Computed values

compound, space group, system, theory, remark, result
"Si0.5Ge0.5(100)-(2×1), with one H on each dimer atom", -, "etch step (*Ge)(*GeH)(*Si)Si(OH) + H2O(g) + H2O(g) → (*Ge)(*Si)Si(OH)2 + *GeH2 + H2O(g) (H2O breaking the Si-Ge dimer bond, with a second H2O as the proton's relay), at the Si that starts bonded to O at 1.66, Si at 2.36, Ge at 2.40 and Ge at 2.46 Å, whose 2.46 Å bond breaks, 1.22 nm² cell", r2SCAN+rVV10, one random arrangement of the alloy, zero-point correction to the co-adsorption energy of both molecules before reaction 0.20 eV; zero-point correction to the reaction energy (from the separated reactants to the separated products) 0.00 eV
reaction Rh(acac)(CO)2* → Rh(CH3C(O)CHC(CH2)O)(CO)2* + H* on Rh(211) precovered with 11.2 H per nm², -, "1.78 nm² cell, acac: acetylacetonate", harmonic transition-state theory on rev-vdW-DF2, "this method missed its lab check on clean surfaces' barriers; the barrier may be too high, as the path starts above the reactants' lowest state; may be too fast, as any rise to the separated fragments isn't counted", "log10 of the forward rate constant in s⁻¹ (200 °C) 5.0; log10 of the forward rate constant in s⁻¹ (300 °C) 6.3; log10 of the forward rate constant in s⁻¹ (400 °C) 7.1; log10 of the reaction probability per collision from the gas (300 °C, if the layer doesn't block it) 0.0"
amorphous indium-gallium oxide (1:5 In:Ga), -, "Ga atom (bonded to 4 O at 1.80 to 1.90 Å), quenched structure 8, no defects", DFT (r2SCAN), such values missed their lab check; a learned potential made the glass, quadrupole coupling C_Q of ⁷¹Ga 18.6 MHz; field-gradient asymmetry η 0.37
amorphous indium-zinc oxide (2:1 In:Zn), -, "O atom (bonded to 2 In and 1 Zn at 1.90 to 2.08 Å), quenched structure 7, no defects", DFT (r2SCAN), such values missed their lab check; a learned potential made the glass, quadrupole coupling C_Q of ¹⁷O 5.30 MHz; field-gradient asymmetry η 0.76
Nb atom at the [1-100]-axis symmetric tilt grain boundary on the (11-23) plane of hcp Ru, -, one solute per 0.83 nm² of boundary area, RPBE, only its sign in r2SCAN was checked against measurements, Rice-Wang change in the work of separation per solute atom (negative if embrittling) (solute at its most stable site on either fracture surface) 0.29 eV
bare W(110), -, "F atom (bonded to C; one of 3 alike) of intact adsorbed hexafluorobutadiene, coverage 0.88 per nm²", r2SCAN+rVV10, "at best metastable, as a reacted form is lower", bond length F-C 1.35 Å; height above the adsorbate-free surface's top heavy atom 3.2 Å
a single Os adatom on bare AlN(10-10), -, -, r2SCAN+rVV10, functionals disagree on its spin, distance to the nearest N atom (at the easiest hop's saddle) 1.90 Å; height above the clean surface's outermost atom (at the easiest hop's saddle) 1.52 Å; Bader charge (at the easiest hop's saddle) -0.51 e; magnitude of its Hirshfeld spin moment (at the easiest hop's saddle) 1.79 μB
an O vacancy with added N near the interface of amorphous Al2O3 on monolayer WSe2, -, 1.7 Å into the amorphous Al2O3 from interface 1, HSE06+D3(BJ), one site in one model; not checked against measurements, "passivation reaction energy (negative if exothermic) exchanging atoms with N2 molecules (Fermi level at mid-gap of monolayer WSe2) -0.98 eV; passivation reaction energy (negative if exothermic) from NH3, releasing 3/2 H2 (Fermi level at mid-gap of monolayer WSe2) 0.13 eV"
θ-Al2O3, No. 12, "O vacancy paired with substitutional Si on the Al site, charge 0, spin 1/2, on the Al site with 4 O at a mean 1.77 Å and the O site with 3 Al at a mean 1.79 Å, about C1 symmetry, nucleus: O with 3 Al at 1.75 to 1.88 Å, 1.87 Å from the atom with the most spin", hybrid DFT (HSE06), -, isotropic ¹⁷O hyperfine coupling a -45.8 MHz; axial ¹⁷O hyperfine coupling b (A∥ = a + 2b) -6.80 MHz; quadrupole coupling eQVzz/h of ¹⁷O 2.71 MHz; field-gradient asymmetry η 0.30; net spin on the atom (in its Voronoi cell) 0.054 electrons; net s spin on the atom (in its PAW sphere) 0.005 electrons
[TiF(OH)4]⁻/[TiF(OH)4]²⁻ redox couple in water, -, -, PBE0-D3(BJ)/SMD//B3LYP-D4 with no outer waters and a literature proton hydration energy, the same calculation in ωB97M-V/SMD missed its lab check; the method's mean absolute error on like measurements is 0.38 V, standard reduction potential vs SHE -1.73 V
Al3Sc, Pm-3m, "randomly placed S atoms on Al sites, 2.9 per 100 lattice sites, or 4% of the Al sites", DFT-PBEsol, -, "root-mean-square displacement of the atoms from their lattice sites 0.11 Å; largest principal strain against the perfect crystal at equal volume (in any cell, uncertain by up to 2 points) 1.0 %"
α-As2Te3, No. 12, "substitutional Re on the As site, Wyckoff letter i, multiplicity 4, bonded to 6 Te, mean bond length 2.87 Å", r2SCAN+rVV10, this charge state isn't settled, "distance from the Re atom to its nearest neighbour, As (charge -2) 2.44 Å; displacement of the Re atom from the lattice site (charge -2) 0.57 Å"
a-In–Ga–Zn–O with cation ratio In:Ga:Zn = 1:4:1, -, "O atom (bonded to 1 Ga and 2 Zn; 3.83 Å from the defect) at interstitial H (charge +1; as a hydroxyl; nearest metals Ga at 2.4 Å, Ga at 2.4 Å, Zn at 2.4 Å, Ga at 2.8 Å and Zn at 3.1 Å)", LAK on r2SCAN geometries, "such values missed their lab check; a learned potential made the glass; the sign means little, as η is near 1", quadrupole coupling C_Q of ¹⁷O 3.16 MHz
fluorinated wurtzite ZnO(10-10) with 11.9 F per nm², -, "C atom (in C3H9Si; bonded to 3 H and Si; one of 3 alike) of reacted SiMe3Cl (split into C3H9Si (on F) and Cl (on Zn)), surface coverage 0.75 nm⁻²", PBEsol ΔSCF on r2SCAN+rVV10 geometries, "its lab check passed, but had no case like this; the surface is metastable, as it has a lower form; other products may be lower", "core-level C 1s binding energy (from the vacuum level of the adsorbate-free surface, calibrated to one measured line) 289.93 eV"
amorphous Ga-Zn oxide (Ga:Zn = 2:1), -, "O atom (bonded to 2 Ga and 1 Zn at 1.84 to 1.93 Å), defect-free, quenched sample 8", DFT (r2SCAN), such values missed their lab check; a learned potential made the glass, quadrupole coupling C_Q of ¹⁷O 5.28 MHz; field-gradient asymmetry η 0.73
zinc-blende GaAs, No. 216, "substitutional Au on the Ga site, total spin moment of 1 μB in the -1 charge state and 0 μB in the -2 charge state", HISS, such values missed their lab check, "relaxation energy (charge -1, from the geometry of charge -2) 0.13 eV; Huang Rhys factor (charge -1, from the geometry of charge -2) 9.5; effective phonon energy (charge -1, along the -1/-2 configuration coordinate) 13 meV; relaxation energy (charge -2, from the geometry of charge -1) 0.14 eV; Huang Rhys factor (charge -2, from the geometry of charge -1) 9.6; effective phonon energy (charge -2, along the -1/-2 configuration coordinate) 13 meV"